{"compound": "Ag₂Mg₃Zn", "space_group": "P6₃/mmc", "method": "DFT (LDA)", "remark": "doubtful: the cell and its end members may not have kept one structure", "alloy formation enthalpy from the P63/mmc parent compounds AgZn₂ and AgMg₂ [meV atom⁻¹]": -33.62}
{"compound": "Ag₂MgZn₃", "space_group": "Cmcm", "method": "DFT-PBEsol", "remark": "doubtful: the cell and its end members may not have kept one structure", "alloy formation enthalpy from the P63/mmc parent compounds AgZn₂ and AgMg₂ [meV atom⁻¹]": -30.91}